{"compound": "tetragonal ordered Cd0.5Zn0.5SnO2", "space_group": "#99", "method": "r²SCAN+D3(BJ)", "CBM effective mass [m₀]": 0.39}
{"compound": "tetragonal ordered Ba0.5Ca0.5TiO3", "space_group": "#123", "method": "GLLB-SC", "CBM effective mass [m₀]": 0.75}
{"compound": "tetragonal LiGaO2", "space_group": "#123", "system": "+1.6% axial strain in the [001] direction", "method": "LDA", "CBM effective mass [m₀]": 0.20}
{"compound": "orthorhombic GaAl5As6", "space_group": "#25", "system": "-3% (001) biaxial strain", "method": "GGA-PBE", "CBM effective mass [m₀]": 0.34}
{"compound": "mullite-type Bi2Al4O9", "system": "+2% [010] uniaxial strain, lateral dimensions fixed", "method": "GGA-PBE", "CBM effective mass [m₀]": 0.60}
{"compound": "tetragonal LuTaO4", "space_group": "#115", "method": "PW91", "remark": "doubtful", "CBM effective mass [m₀]": 0.67}
{"compound": "monoclinic WGeSiS6", "space_group": "#3", "method": "LDA", "CBM effective mass [m₀]": 0.61}
{"compound": "triclinic SiO2", "space_group": "#1", "system": "-1.2% (001) biaxial strain", "method": "GGA-PBEsol", "CBM effective mass [m₀]": 0.58, "observed": "SiO2 (amorphous): electron mass = 0.5 m_e (film, tunnelling effective mass, thermally grown thin oxide, Fowler-Nordheim tunnelling)"}
{"compound": "cubic TiGeO4", "space_group": "#216", "system": "in the SiGeO4 lattice", "method": "LAK", "CBM effective mass [m₀]": 0.68}
{"compound": "hexagonal PbFCl", "space_group": "#194", "system": "+1% [0001] uniaxial strain, lateral dimensions fixed", "method": "SCAN", "remark": "doubtful", "CBM effective mass [m₀]": 0.43}
{"compound": "tetragonal LiMg6GaO8", "space_group": "#123", "system": "-1% axial strain in the [110] direction", "method": "GGA-PBE", "CBM effective mass [m₀]": 0.43}
{"compound": "BaSrHf2O6", "space_group": "P4/mmm", "system": "+1% uniaxial strain along [110]", "method": "RPBE", "CBM effective mass [m₀]": 0.50}
{"compound": "Sr2ZrTiO6", "space_group": "P4/mmm", "method": "GGA-PBEsol", "remark": "doubtful", "CBM effective mass [m₀]": 0.65}
{"compound": "monoclinic Ge2Sc2Te5", "space_group": "#8", "method": "GGA-PBE", "remark": "doubtful", "CBM effective mass [m₀]": 0.81}
{"compound": "tetragonal ordered CdSe0.25Te0.75", "space_group": "#115", "method": "GGA-PBE", "CBM effective mass [m₀]": 0.05}
{"compound": "monoclinic LaLuTa2O8", "space_group": "#5", "system": "-3.6% (100) biaxial strain", "method": "LDA", "CBM effective mass [m₀]": 1.25}